First-principles data

With PET-OMat-S (machine-learned potential), we obtain for Cd2HgZnSe4 (Cm) (+1.6% biaxial strain in the (001) plane) a min. optical phonon freq. at Γ (imag. as negative) of 28.18 cm^-1.
With PBEsol, we obtain for Nb2V2GeSi (P4mm) a formation energy of -0.59 eV per atom.
With r2SCAN+D3(BJ), we obtain for Lu2Y2GaN5 (R-3m) a hole effective mass m_h* harmonically averaged over directions of 0.496 mₑ.
With PBEsol, we obtain for YTiP2 (R-3m) a min. optical phonon freq. at Γ (imag. as negative) of 168.7 cm^-1, a phonon-limited basal-plane resistivity at 300 K of 30.81 micro-ohm cm, a phonon-limited electrical resistivity ρ_c at 300 K of 22.91 micro-ohm cm, an electron-phonon mass enhancement parameter λ of 0.381 and an average distance an electron travels between collisions at 300 K of 5.205 nm.
Calculations on SrAu5 (F-43m) with optB88-vdW yield a calculated band gap of 0.00 eV.
With r²SCAN, we obtain for TaPd (P4/nmm) (uniaxial [100] strain of -0.8%) (remark: without LO-TO splitting) a top zone-centre optical mode of 197 cm^-1.
Calculations on TaNb4Mo (Cmmm) (uniaxial [100] strain of -2%) with PBEsol (remark: without LO-TO splitting) yield a top zone-centre optical mode of 242 cm^-1.
Calculations on Pd3SnSe5 (R3) with MACE-MPA-0 (machine-learned potential) yield a compression modulus of 57 GPa.
Calculations on Ti2GaC (R-3m) with MS-PBEl yield a formation energy of -0.78 eV per atom.
Calculations on TaOsP (P-62m) with LDA yield an average DOS within approximately ±0.2 eV of the Fermi level of 0.795 states/eV per atom.
Calculations on BiInSe2 (R-3m) with PBEsol yield a density ρ of 7.300 g/cc, a mean NN distance of 2.993 Å, a cell length a of 4.241 Å, a c-axis length of 21.11 Å and a mean Bi-site bond distance (CN = 6) of 2.971 Å.
With r²SCAN, we obtain for Ba2NCl (R-3m) a calculated lowest direct bandgap of 1.263 eV.